Computed values

Compound & Space group & Functional & Result \\
\hline
La2Pt4Al5 & Fmmm & r2SCAN & 5d-projected electron count per La site in the occupied bands 2.1; band center ε_5d − E$_F$ of occupied La states -2.62 eV; 4f-projected electron count per La site in the occupied bands 0.2; band center ε_4f − E$_F$ of occupied La states -2.15 eV; 5d-projected electron count per Pt site in the occupied bands 9.0; band center ε_5d − E$_F$ of occupied Pt states -3.76 eV \\
monoclinic PbBiVO$_5$ & C2/m & r2SCAN & 6s-projected electron count per Pb site in the occupied bands 1.9; Pb 6s-band center vs. VBM (occupied states) -5.26 eV; 6p-projected electron count per Pb site in the occupied bands 0.8; Pb 6p-band center vs. VBM (occupied states) -3.18 eV; 6s-projected electron count per Bi site in the occupied bands 1.7; Bi 6s-band center vs. VBM (occupied states) -8.30 eV \\
tetragonal Cu$_{15}$Zn$_4$Si & P4/mmm & r2SCAN & 3d-projected electron count per Cu site in the occupied bands 9.8; band center ε_3d − E$_F$ of occupied Cu states -3.32 eV; 3d-projected electron count per Zn site in the occupied bands 10; band center ε_3d − E$_F$ of occupied Zn states -7.74 eV; 3p-projected electron count per Si site in the occupied bands 3.5; band center ε_3p − E$_F$ of occupied Si states -4.44 eV \\
monoclinic La$_4$N$_2$Se$_3$ & C2/c & r2SCAN+rVV10 & 5d-projected electron count per La site in the occupied bands 1.7; La 5d-band center vs. VBM (occupied states) -2.27 eV; 4f-projected electron count per La site in the occupied bands 0.2; La 4f-band center vs. VBM (occupied states) -0.93 eV; 2p-projected electron count per N site in the occupied bands 3.8; N 2p-band center vs. VBM (occupied states) -1.01 eV \\
rhombohedral HfTiCN & R3m & r2SCAN & 5d-projected electron count per Hf site in the occupied bands 2.5; band center ε_5d − E$_F$ of occupied Hf states -4.50 eV; 3d-projected electron count per Ti site in the occupied bands 2.5; band center ε_3d − E$_F$ of occupied Ti states -3.68 eV; 2p-projected electron count per C site in the occupied bands 3.4; band center ε_2p − E$_F$ of occupied C states -3.70 eV \\
Sr2Pt4SnGe3 & P-4m2 & r2SCAN & 5d-projected electron count per Pt site in the occupied bands 9.1; band center ε_5d − E$_F$ of occupied Pt states -3.64 eV; 5s-projected electron count per Sn site in the occupied bands 1.5; band center ε_5s − E$_F$ of occupied Sn states -7.83 eV; 5p-projected electron count per Sn site in the occupied bands 2.8; band center ε_5p − E$_F$ of occupied Sn states -3.53 eV \\
Fr3TiCl6 & C2/c & r2SCAN+U+rVV10 & 3d-projected electron count per Ti site in the occupied bands 2.4; 3p-projected electron count per Cl site in the occupied bands 5.6; Cl 3p-band center vs. VBM (occupied states) -2.75 eV \\
monoclinic Pd$_2$PtAu$_2$ & C2/m & r2SCAN & 4d-projected electron count per Pd site in the occupied bands 9.3; band center ε_4d − E$_F$ of occupied Pd states -2.28 eV; 5d-projected electron count per Pt site in the occupied bands 9.1; band center ε_5d − E$_F$ of occupied Pt states -2.45 eV; 5d-projected electron count per Au site in the occupied bands 9.7; band center ε_5d − E$_F$ of occupied Au states -4.01 eV \\
CuGa2 & I4/mcm & r2SCAN & 3d-projected electron count per Cu site in the occupied bands 9.7; band center ε_3d − E$_F$ of occupied Cu states -3.86 eV; 4s-projected electron count per Ga site in the occupied bands 1.2; band center ε_4s − E$_F$ of occupied Ga states -5.79 eV; 4p-projected electron count per Ga site in the occupied bands 2.1; band center ε_4p − E$_F$ of occupied Ga states -4.19 eV \\
Tl2PbCu2Br6 & C2/m & r2SCAN+rVV10 & 3d-projected electron count per Cu site in the occupied bands 9.8; Cu 3d-band center vs. VBM (occupied states) -1.00 eV; 4p-projected electron count per Br site in the occupied bands 5.4; Br 4p-band center vs. VBM (occupied states) -3.03 eV \\
trigonal AuBiAs & P3m1 & r2SCAN & 5d-projected electron count per Au site in the occupied bands 9.5; band center ε_5d − E$_F$ of occupied Au states -4.91 eV; 6s-projected electron count per Bi site in the occupied bands 1.9; band center ε_6s − E$_F$ of occupied Bi states -10.86 eV; 6p-projected electron count per Bi site in the occupied bands 2.9; band center ε_6p − E$_F$ of occupied Bi states -3.18 eV \\
orthorhombic VPd$_4$Pt$_3$ & Pmmn & r2SCAN & 3d-projected electron count per V site in the occupied bands 3.7; band center ε_3d − E$_F$ of occupied V states -2.30 eV; 4d-projected electron count per Pd site in the occupied bands 9.3; band center ε_4d − E$_F$ of occupied Pd states -2.78 eV; 5d-projected electron count per Pt site in the occupied bands 8.9; band center ε_5d − E$_F$ of occupied Pt states -3.60 eV \\
orthorhombic AcAg$_2$BS$_4$ & I222 & r2SCAN & 3p-projected electron count per S site in the occupied bands 4.6; S 3p-band center vs. VBM (occupied states) -4.16 eV \\
monoclinic LaTaON$_2$ & P2$_1$/c & r2SCAN & 5d-projected electron count per La site in the occupied bands 1.2; La 5d-band center vs. VBM (occupied states) -3.14 eV; 4f-projected electron count per La site in the occupied bands 0.2; La 4f-band center vs. VBM (occupied states) -2.03 eV; 5d-projected electron count per Ta site in the occupied bands 2.5; Ta 5d-band center vs. VBM (occupied states) -3.87 eV \\
hexagonal KV$_3$Sb$_5$ & P6/mmm & r2SCAN+rVV10 & 3p-projected electron count per K site in the occupied bands 6.0; band center ε_3p − E$_F$ of occupied K states -15.51 eV; 3d-projected electron count per V site in the occupied bands 4.0; band center ε_3d − E$_F$ of occupied V states -1.95 eV; 5s-projected electron count per Sb site in the occupied bands 1.7; band center ε_5s − E$_F$ of occupied Sb states -9.64 eV \\
AuCr2Te4 & Fd-3m & r2SCAN+rVV10 & 5d-projected electron count per Au site in the occupied bands 9.7; band center ε_5d − E$_F$ of occupied Au states -4.20 eV; 3d-projected electron count per Cr site in the occupied bands 4.9; band center ε_3d − E$_F$ of occupied Cr states -2.05 eV; 5s-projected electron count per Te site in the occupied bands 1.8; band center ε_5s − E$_F$ of occupied Te states -11.32 eV \\
triclinic C$_6$H$_{15}$Cu$_6$NS$_5$ & P-1 & r2SCAN+rVV10 & 2p-projected electron count per C site in the occupied bands 3.1; C 2p-band center vs. VBM (occupied states) -6.06 eV; 3p-projected electron count per S site in the occupied bands 4.4; S 3p-band center vs. VBM (occupied states) -4.18 eV \\
orthorhombic MgHf$_5$Co$_6$ & Immm & r2SCAN & 5d-projected electron count per Hf site in the occupied bands 3.2; band center ε_5d − E$_F$ of occupied Hf states -2.53 eV; 3d-projected electron count per Co site in the occupied bands 7.8; band center ε_3d − E$_F$ of occupied Co states -2.18 eV \\
orthorhombic Cs$_2$In$_2$As$_2$O$_7$ & Imm2 & r2SCAN & 4s-projected electron count per As site in the occupied bands 1.2; As 4s-band center vs. VBM (occupied states) -6.75 eV; 4p-projected electron count per As site in the occupied bands 1.8; As 4p-band center vs. VBM (occupied states) -3.38 eV; 2p-projected electron count per O site in the occupied bands 5.0; O 2p-band center vs. VBM (occupied states) -2.40 eV \\
triclinic K$_2$Li$_2$SiO$_4$ & P-1 & r2SCAN & 3p-projected electron count per K site in the occupied bands 5.9; K 3p-band center vs. VBM (occupied states) -12.28 eV; 3p-projected electron count per Si site in the occupied bands 0.9; Si 3p-band center vs. VBM (occupied states) -3.37 eV; 2p-projected electron count per O site in the occupied bands 5.3; O 2p-band center vs. VBM (occupied states) -1.83 eV \\
NaLaTe2O6 & C2/c & r2SCAN & 5d-projected electron count per La site in the occupied bands 1.1; La 5d-band center vs. VBM (occupied states) -3.50 eV; 4f-projected electron count per La site in the occupied bands 0.2; La 4f-band center vs. VBM (occupied states) -2.51 eV; 5s-projected electron count per Te site in the occupied bands 1.3; Te 5s-band center vs. VBM (occupied states) -8.49 eV \\
tetragonal SrMgIn & P4/nmm & r2SCAN & 5s-projected electron count per In site in the occupied bands 1.6; band center ε_5s − E$_F$ of occupied In states -5.31 eV; 5p-projected electron count per In site in the occupied bands 3.6; band center ε_5p − E$_F$ of occupied In states -1.32 eV \\
trigonal Rb$_3$Cu$_2$MnBr$_8$ & P-3m1 & r2SCAN+U+rVV10 & 4p-projected electron count per Rb site in the occupied bands 6.0; band center ε_4p − E$_F$ of occupied Rb states -10.43 eV; 3d-projected electron count per Cu site in the occupied bands 9.6; band center ε_3d − E$_F$ of occupied Cu states -1.51 eV; 3d-projected electron count per Mn site in the occupied bands 5.2; band center ε_3d − E$_F$ of occupied Mn states -4.29 eV \\
cubic Eu(BH$_4$)$_3$ & Fm-3c & r2SCAN & 1s-projected electron count per H site in the occupied bands 0.9; H 1s-band center vs. VBM (occupied states) -2.58 eV \\
trigonal KPa(PO$_4$)$_2$ & P-3 & r2SCAN & 3p-projected electron count per K site in the occupied bands 6.0; K 3p-band center vs. VBM (occupied states) -11.00 eV; 6d-projected electron count per Pa site in the occupied bands 1.6; Pa 6d-band center vs. VBM (occupied states) -4.31 eV; 5f-projected electron count per Pa site in the occupied bands 1.4; Pa 5f-band center vs. VBM (occupied states) -2.76 eV \\
AuAlTe2 & Pccm & r2SCAN+rVV10 & 5d-projected electron count per Au site in the occupied bands 9.8; Au 5d-band center vs. VBM (occupied states) -3.11 eV; 3p-projected electron count per Al site in the occupied bands 1.8; 5s-projected electron count per Te site in the occupied bands 1.7; Te 5s-band center vs. VBM (occupied states) -11.07 eV; 5p-projected electron count per Te site in the occupied bands 4.4 \\
monoclinic Na$_2$MgHf$_2$S$_6$ & C2/m & r2SCAN & 5d-projected electron count per Hf site in the occupied bands 2.6; 3p-projected electron count per S site in the occupied bands 4.9; S 3p-band center vs. VBM (occupied states) -2.08 eV \\
monoclinic Cs$_3$Ca$_2$PaTe$_6$ & C2/m & r2SCAN+rVV10 & 5p-projected electron count per Cs site in the occupied bands 6.0; Cs 5p-band center vs. VBM (occupied states) -8.23 eV; 6d-projected electron count per Pa site in the occupied bands 2.8; 5f-projected electron count per Pa site in the occupied bands 1.7; Pa 5f-band center vs. VBM (occupied states) -0.49 eV; 5s-projected electron count per Te site in the occupied bands 1.8 \\
ZnTiSb2O6 & P1 & r2SCAN & 3d-projected electron count per Zn site in the occupied bands 9.9; Zn 3d-band center vs. VBM (occupied states) -4.86 eV; 3d-projected electron count per Ti site in the occupied bands 2.0; Ti 3d-band center vs. VBM (occupied states) -3.59 eV; 5s-projected electron count per Sb site in the occupied bands 1.6; Sb 5s-band center vs. VBM (occupied states) -6.14 eV \\
Y5Co2Al2 & Pbam & r2SCAN & 4d-projected electron count per Y site in the occupied bands 2.1; band center ε_4d − E$_F$ of occupied Y states -1.51 eV; 3d-projected electron count per Co site in the occupied bands 7.9; band center ε_3d − E$_F$ of occupied Co states -1.73 eV; 3p-projected electron count per Al site in the occupied bands 2.5; band center ε_3p − E$_F$ of occupied Al states -1.75 eV \\
monoclinic Pd$_2$TiTe$_6$ & C2/m & r2SCAN+rVV10 & 5p-projected electron count per Te site in the occupied bands 4.2; band center ε_5p − E$_F$ of occupied Te states -3.08 eV \\
orthorhombic MnAmSe$_3$ & Cmcm & r2SCAN & 3d-projected electron count per Mn site in the occupied bands 5.3; band center ε_3d − E$_F$ of occupied Mn states -3.46 eV; 6d-projected electron count per Am site in the occupied bands 2.0; 5f-projected electron count per Am site in the occupied bands 6.5; band center ε_5f − E$_F$ of occupied Am states -0.59 eV; 4p-projected electron count per Se site in the occupied bands 4.5 \\